Simulation summary

Compound, Method, Remark, Energy of substitutional Sn above the most favourable Sn configuration there [eV], Energy of the Sn_Rh–v_Rh pair above the most favourable Sn configuration there [eV]
Sn migration along the fcc Rh Σ11 (113)[1-10] symmetric tilt GB, PBEsol, the same calculation in r2SCAN missed its lab check, 0.00, 1.13